Computed values

Compound & Space group & System & Theory & Remark & Result \\
\hline
aluminum vacancy near the Al$_2$O$_3$/Al$_{0.25}$Ga$_{0.75}$N(0001) interface & - & Al$_{0.25}$Ga$_{0.75}$N (0001) Ga-face against Al$_2$O$_3$, interface 1, 6.0 Å into Al$_{0.25}$Ga$_{0.75}$N, site bonded to 4 N & r2SCAN & one site in one model; shallow levels aren't counted; the defect moves or rebonds away from this site & stable charge with the Fermi level at the VBM of Al0.25Ga0.75N 3 e; stable charge with the Fermi level at the CBM of Al0.25Ga0.75N -3 e \\
aqueous cleavage of the Si-C bond of Si(OH)2-CH2 in the ring Si(OH)2CH2(SiH2CH2) (a cluster model of SiC or SiCO) by water & - & adduct-free direct route in pure H₂O, 3 explicit waters in addition to the reactants & ωB97M-V/SMD//B3LYP-D4 & this method missed its lab check & gas-phase electronic part of the Gibbs energy barrier at 25 °C 73.8 kJ/mol; continuum solvation part of the Gibbs energy barrier at 25 °C -7.5 kJ/mol; zero-point part of the Gibbs energy barrier at 25 °C 7.3 kJ/mol; thermal enthalpy part of the Gibbs energy barrier at 25 °C -4.5 kJ/mol; entropic (-TΔS) part of the Gibbs energy barrier at 25 °C 54.1 kJ/mol \\
monolayer GaSe on a polar monolayer of α-In2Se3-type Al2Se3 & - & 1×1 on 1×1 cells, the polar layer strained to fit, as the polar layer's dipole switches from away from GaSe to toward it & r2SCAN+rVV10 & not checked against measurements & change in energy 0.51 meV/Å²; change in the electrostatic potential step (vacuum above minus below) 3.831 V; change in the mean electrostatic potential at GaSe's atoms relative to the polar layer's 1.894 V \\
bixbyite indium sesquioxide & No. 206 & indium–oxygen divacancy, In site, CN = 6 (O), d$_{avg}$ = 2.19 Å, M = 1 μB (q = 0), 0 μB (q = -1) & HISS & one charge is never the lowest (negative U); this method missed its lab check & transition level above valence band (0/-1) 1.94 eV; transition level below conduction band (0/-1) 1.61 eV \\
gaseous SnMe & - & name: methyltin & binary-encounter-Bethe (BEB) theory on Hartree-Fock orbitals with an ωB97M-V threshold & this method missed its lab check & peak total electron-impact ionization cross section 8.31 Å² \\
clean Si(001)-2×1 with +1.5% in-plane biaxial strain & - & neutral Ga atom on Si's site, surface cell area 2.44 nm² & r2SCAN+rVV10 & a bare dimer is flat rather than buckled in some state; on this stretched face a flat dimer may be lower & mean length of the Ga atom's bonds to the host (in the top atomic layer) 2.39 Å; mean length of the Ga atom's bonds to the host (in the second atomic layer) 2.42 Å; mean length of the Ga atom's bonds to the host (in the third atomic layer (between the dimer rows)) 2.42 Å; mean length of the Ga atom's bonds to the host (in the third atomic layer (under a dimer row)) 2.58 Å; mean length of the Ga atom's bonds to the host (in the fourth atomic layer (between the dimer rows)) 2.42 Å; mean length of the Ga atom's bonds to the host (in the fourth atomic layer (under a dimer row)) 2.45 Å \\
Co interstitial in a-La$_2$Hf$_2$O$_7$ & - & charge: 0, configurational average over supercells & r2SCAN & a learned potential made the glass & Bader charge of Co (at the start of migration) 0.22 e; net spin moment (at the start of migration) 1 μB; distance from Co to its nearest atom (at the start of migration) 1.79 Å; strain energy of the glass (at the start of migration) 0.58 eV \\
Mg diffusion along the Cu(111)/N-terminated TiN(111) coincidence interface & - & periodic interface cell with 4:3 surface cells, 30° between the lattices, TiN strain -2.4% × -2.4% & r2SCAN & this method missed its lab check; an idealized interface & migration barrier of the pair of substitutional Mg and a vacancy on Cu sites (along [-101]) 0.78 eV; migration barrier of the pair of substitutional Mg and a vacancy on Cu sites (along [1-21]) 0.78 eV \\